crystal & symmetry & method & ε_s \\
\hline
sodium zinc gallium oxide (NaZn₂GaO₄) & I-42m & DFT (PBEsol) & 8 \\